DFT results

titanium trialuminide in I4/mmm, tetragonal, bound S–vacancy pair, with the vacancy on the Ti site, by RPBE on rescaled r2SCAN geometries (remark: not checked against measurements) → log10 of the vacancy-to-host-atom ratio at which half of the sulfur is trapped at 100 °C -33.5, log10 of the vacancy-to-host-atom ratio at which half of the sulfur is trapped at 400 °C -19.2, log10 of the vacancy-to-host-atom ratio at which half of the sulfur is trapped at 800 °C -12.6
niobium trialuminide in I4/mmm, tetragonal, bound S–vacancy pair, with the vacancy on the Nb site, by RPBE on rescaled r2SCAN geometries (remark: not checked against measurements) → log10 of the vacancy-to-host-atom ratio at which half of the sulfur is trapped at 100 °C -53.2, log10 of the vacancy-to-host-atom ratio at which half of the sulfur is trapped at 400 °C -29.9, log10 of the vacancy-to-host-atom ratio at which half of the sulfur is trapped at 800 °C -19.0